First-principles data

When the orthorhombic NdIrIn<sub>2</sub>(010) surface (Cmcm) (terminated by Nd over 2 In) is calculated with r²SCAN, the surface energy per unit area is 0.93 J m-2.
When the phenakite-type FLiBe(10-11) surface (terminated by Be over Li) is calculated with r²SCAN, the surface energy per unit area is 0.66 J m-2.
When the tetragonal Sr<sub>2</sub>MgRhO<sub>6</sub>(101) surface (I4/m) (terminated by a half layer of Mg over O) is calculated with r²SCAN, the surface energy per unit area is 1.31 J m-2.
When the triclinic Cs<sub>4</sub>B<sub>9</sub>S<sub>9</sub>(1-10) surface (P-1) (terminated by S over Cs) is calculated with r²SCAN, the surface energy per unit area is 0.14 J m-2.
When the (100) surface of SnP2O6 (P21/c) (ending in Sn over O) is calculated with r2SCAN+rVV10, the surface energy per unit area is 0.12 J m-2.
We ran r²SCAN on the (110) surface of Rh2CuGa (Fm-3m) (ending in Rh2CuGa over Rh2CuGa) and found that its surface energy per unit area is 1.93 J m-2.
We ran r²SCAN on the rock-salt ytterbium monosulfide(110) surface (Fm-3m) (terminated by YbS over YbS) and found that its surface energy per unit area is 1.21 J m-2.
When the tetragonal AgIn<sub>3</sub>P<sub>2</sub>Te<sub>2</sub>(001) surface (P-4m2) (terminated by a half layer of Ag over Te) is calculated with r2SCAN+rVV10, the surface energy per unit area is 0.34 J m-2.